Simulation summary

| formula | case | functional | remark | mean ΔE_rxn per molecule [eV] | reaction energy for refilling the vacancy left by the most weakly bound molecule [eV] |
|---|---|---|---|---|---|
| bare W(110) | full inhibitor layer of isopropanol (bound by iPrOH → C3H7O* + ½ H2), 1.48 nm² cell, 4.0 molecules per nm² | optB88-vdW//r2SCAN+rVV10 | r2SCAN+rVV10 missed its lab check on layers' densities and losses | -1.69 | -1.23 |
| pristine Cu(111) | full inhibitor layer of bis(dimethylamino)dimethylsilane (bound by SiMe2(NMe2)2 → SiC6H17N2* + ½ H2), 1.48 nm² slab cell, inhibitor loading 2.0 molecules/nm² | rev-vdW-DF2//r2SCAN+rVV10 | r2SCAN+rVV10 missed its lab check on layers' densities and losses; the full layer is unfavourable at 200 °C and 100 Pa; this layer may not form | 0.18 | 0.12 |
| pristine Ru(0001) | full inhibitor layer of butanethiol (bound by BuSH → C4H9S* + ½ H2), 1.57 nm² slab cell, inhibitor loading 5.7 molecules/nm² | r2SCAN+rVV10 | this method missed its lab check on layers' densities and losses | -2.42 | -2.11 |
| a-Si₂N₂O surface with 1.7 NH₂ nm⁻², 3.4 OH nm⁻² and 3.4 NH nm⁻² | full inhibitor layer of butanethiol (bound by BuSH + NH2* → C4H9S* + NH3), 1.18 nm² slab cell, inhibitor loading 1.7 molecules/nm² | HSE06-D3(BJ)//r2SCAN+rVV10 | r2SCAN+rVV10 missed its lab check on layers' densities and losses; another form might fill its gaps; one patch of a glass that a learned potential made; the slab has a lower form; this layer may not form | -0.38 | -0.34 |
| a-Al₂O₃ with an OH site density of 7.2 sites/nm² | full inhibitor layer of butanal (bound by butanal → C4H8O*), 1.11 nm² slab cell, inhibitor loading 4.5 molecules/nm² | rev-vdW-DF2//r2SCAN+rVV10 | r2SCAN+rVV10 missed its lab check on layers' densities and losses; one patch of a glass that a learned potential made; the slab has a lower form; this layer may not form | -0.70 | -1.05 |
| amorphous WO₃ surface bearing 4.1 OH groups per square nanometer, a model of the native oxide on W metal | full inhibitor layer of bis(dimethylamino)dimethylsilane (bound by SiMe2(NMe2)2 + 2 H* → SiC4H13N* + C2H7N), 1.46 nm² slab cell, inhibitor loading 2.0 molecules/nm² | r2SCAN+rVV10 | this method missed its lab check on layers' densities and losses; one patch of a glass that a learned potential made; the first product reacted further | -1.34 | -0.80 |
| amorphous SiO2 with 4.1 OH per nm² | full inhibitor layer of butanethiol (bound by BuSH + OH* → C4H9S* + H2O), 1.45 nm² cell, 3.4 molecules per nm² | optB88-vdW//r2SCAN+rVV10 | r2SCAN+rVV10 missed its lab check on layers' densities and losses; one patch of a glass that a learned potential made; the full layer is unfavourable at 200 °C and 100 Pa; the slab has a lower form; this layer may not form | 0.17 | 0.51 |
| a-HfO₂ with an OH site density of 6.7 sites/nm² | full inhibitor layer of ethanol (bound by EtOH + OH* → C2H5O* + H2O), 1.19 nm² slab cell, inhibitor loading 5.9 molecules/nm² | rev-vdW-DF2//r2SCAN+rVV10 | r2SCAN+rVV10 missed its lab check on layers' densities and losses; one patch of a glass that a learned potential made | -0.10 | 0.09 |
| a-TiO₂ with an OH site density of 4.1 sites/nm² | full inhibitor layer of pyridine (bound by pyridine + H* → C5H6N*), 1.46 nm² slab cell, inhibitor loading 1.4 molecules/nm² | r2SCAN+rVV10 | this method missed its lab check on layers' densities and losses; one more molecule would fit; one patch of a glass that a learned potential made | -1.25 | -1.05 |
| bare (001) face of TiSi₂ in the C54 structure (Strukturbericht notation) | full inhibitor layer of butylphosphonic acid (bound by BuPO3H2 → PC4H10O3* + H*), 1.57 nm² slab cell, inhibitor loading 3.8 molecules/nm² | RPBE//r2SCAN+rVV10 | r2SCAN+rVV10 missed its lab check on layers' densities and losses; sensitive to the site; the slab has a lower form | -1.20 | 0.35 |
| bare TiN(100) | full inhibitor layer of hexamethyldisilazane (bound by SiMe3(NHSiMe3) → Si2C6H18N* + ½ H2), 1.78 nm² cell, 1.7 molecules per nm² | RPBE//r2SCAN+rVV10 | r2SCAN+rVV10 missed its lab check on layers' densities and losses; its electronic state is in doubt | 1.51 | 1.59 |
| pristine Mo(110) | full inhibitor layer of CF3C2H4SH (bound by CF3C2H4SH → C3H4SF3* + ½ H2), 1.54 nm² slab cell, inhibitor loading 5.9 molecules/nm² | RPBE//r2SCAN+rVV10 | r2SCAN+rVV10 missed its lab check on layers' densities and losses; its electronic state is in doubt | -0.99 | 0.27 |
| β-Si3N4(0001) with 6.0 OH and 6.0 NH per nm² | full inhibitor layer of bis(dimethylamino)dimethylsilane (bound by SiMe2(NMe2)2 + H* → SiC4H12N* + C2H7N), 1.50 nm² cell, 2.0 molecules per nm² | rev-vdW-DF2//r2SCAN+rVV10 | r2SCAN+rVV10 missed its lab check on layers' densities and losses; the slab has a lower form | -1.04 | -1.20 |
| amorphous MoO₃, OH coverage 4.1 nm⁻² (native MoOx model) | full inhibitor layer of (dimethylamino)trimethylsilane (bound by SiMe3(NMe2) + H* → SiC3H9* + C2H7N), 1.46 nm² slab cell, inhibitor loading 2.7 molecules/nm² | optB88-vdW//r2SCAN+rVV10 | r2SCAN+rVV10 missed its lab check on layers' densities and losses; one patch of a glass that a learned potential made | -1.03 | -0.93 |